When Hf₄GdLa₃O₁₄ (space group R3̄m) is calculated with DFT-r2SCAN, the effective mass of conduction electrons within the a–b plane is 16 m0 and the electron effective mass along c is 8.9 m0.
We ran DFT-r2SCAN on the 99Ru Mössbauer resonance in RuMnNbTa (space group P4mm) and found that its isomer shift (IS) at the Ru site relative to Ru metal is 0.01 mm/s, its e²qQ for Ru is 0.05 mm/s, its EFG tensor eigenvalue Vzz for Ru is 0.58 ×10²¹ V/m² and its Ru-site field-gradient asymmetry parameter is 0.00.
When Zn₅Sr₂Si₃ (space group P4mm) is calculated with DFT-r2SCAN, the plasma energy is 4.03 eV, the RMS Fermi velocity is 6.92 ×10⁵ m/s, the interconnect figure of merit ρλ is 22.6 ×10⁻¹⁶ Ω m², the plasma frequency along the direction where it is lowest is 2.12 eV, the highest plasma frequency ωp in any direction is 4.70 eV and the product of resistivity and electron mean free path along the most favourable axis is 17.1 ×10⁻¹⁶ Ω m².
We ran DFT-r2SCAN on Al₆GaAg₂ (space group Immm) and found that its interband imaginary permittivity ε″ at 0.5 eV is 158, its interband imaginary permittivity ε″ at 0.75 eV is 88, its interband imaginary permittivity ε″ at 1 eV is 55, its interband imaginary permittivity ε″ at 1.25 eV is 39, its interband imaginary permittivity ε″ at 1.5 eV is 33 and its interband imaginary permittivity ε″ at 2 eV is 26.